DFT results

Ta(110) with 0.8×10¹⁴ cm⁻² Cl adsorbed on the terrace, etch step *TaOCl2 + *Cl → TaOCl3(g) (the Ta is an adatom, and takes Cl from the terrace), 1.23 nm² cell by transition-state theory on r2SCAN+rVV10 (remark: not checked against measurements; a higher saddle may lie on the way; the products lie above the transition state) -> log10 of the rate constant for crossing the barrier (in s⁻¹) at 25 °C 1.2, log10 of the rate constant for crossing the barrier (in s⁻¹) at 250 °C 6.2, log10 of the rate constant for crossing the barrier (in s⁻¹) at 600 °C 8.8